Calculated properties

Crystal & Symmetry & Case & Functional & Remark & Result \\
\hline
germanium (Ge) & - & V(Ge)–V(Ge) complex & HSE06 hybrid DFT & - & defect magnetic moment μ in the q = -3 state 1 Bohr magnetons; defect magnetic moment μ in the q = -4 state 0 Bohr magnetons \\
monoclinic hafnium oxide & - & C(O)–Ba(Hf) complex & HSE06 hybrid DFT & Ba_Hf–C_O(-2) is lower with its parts further apart & defect magnetic moment μ in the q = -2 state 0 Bohr magnetons \\
2H-molybdenum disulfide & P6_3/mmc & H(i)–P(S) complex & HSE06 hybrid DFT & - & defect magnetic moment μ in the q = 0 state 0 Bohr magnetons \\
diamond (carbon) & - & Ge(C)–As(C) complex & HSE06 hybrid DFT & As_C–Ge_C(-1) is lower with its parts further apart & defect magnetic moment μ in the q = -1 state 0 Bohr magnetons \\